{"compound": "BaEuF4", "space_group": "R-3m, No. 166", "method": "DFT (PBEsol)", "Hubbard-I f-to-conduction-band excitation energy [eV]": 3.3}
{"compound": "BaIr2Al2", "space_group": "P4/nmm, No. 129", "system": "(001) surface", "method": "DFT (PBE)", "surface energy σ [J/m2]": 0.91}
{"compound": "Dy2CoGa8", "space_group": "P4/mmm, No. 123", "system": "H interstitial (H_i)", "method": "DFT (r2SCAN)", "remark": "4f moments left out", "binding energy (BE) of one additional H atom [eV]": -0.61, "ΔV on adding one H atom [Å³]": 5.3, "change in total magnetization of the cell upon insertion of one H atom [μ_B]": 0.00}
{"compound": "LiCoO2", "space_group": "Fd-3m", "method": "DFT (r2SCAN)", "net magnetic moment μ [μB per atom]": 0.00}
{"compound": "Li2WO4", "space_group": "R-3", "method": "DFT (r2SCAN)", "self-trapping energy EST for electrons [eV]": 1.08, "self-trapped electron level depth [eV]": 2.41, "E_CBM − E_level for an electron self-trapped on tungsten [eV]": 2.41}
{"compound": "CuGaO2, doped with 10^20.7 cm⁻³ Mg, grown at 630 °C with anion share 0 and copper share 1", "method": "VASP (PBEsol)", "remark": "an upper limit", "log10(compensating charge concentration [cm^-3])": 12}
{"compound": "SiO2 with ATO topology at 340 K and 2 bar", "method": "PBE-D3(BJ)", "relative energy (quartz form = 0) [kJ/mol per T]": 8.5}
{"compound": "anatase TiO2", "space_group": "I4_1/amd, No. 141", "expt.": "density 3.84 g/cm³ (anatase, theoretical density), cohesive energy 6.5625 eV per atom (anatase, 0 K)", "method": "DFT (r2SCAN)", "mass per unit volume [g cm⁻³]": 3.88, "cohesive energy [eV per atom]": 6.78}
{"compound": "Pd2In3Sn", "space_group": "Pn-3m, No. 224", "method": "DFT (r2SCAN)", "mass per unit volume [g cm⁻³]": 8.54, "energy above the convex hull of competing phases [meV atom⁻¹]": 2, "cohesive energy [eV per atom]": 3.56, "density of states at the Fermi energy [per eV per atom]": 0.39}
{"compound": "Mg2Zr3Zn4", "space_group": "I4/mmm, No. 139", "method": "DFT (PBE)", "atomic volume [Å³ per atom]": 18.8}
{"compound": "Ba3PdO", "space_group": "Pnma, No. 62", "system": "(101) surface", "method": "r2SCAN+rVV10", "vacuum work function [eV]": 2.47}
{"compound": "AcGaGe", "space_group": "I41md", "method": "DFT (r2SCAN)", "mass per unit volume [g cm⁻³]": 7.96, "energy above the convex hull of competing phases [meV atom⁻¹]": -20, "cohesive energy [eV per atom]": 4.20, "density of states at the Fermi energy [per eV per atom]": 0.28}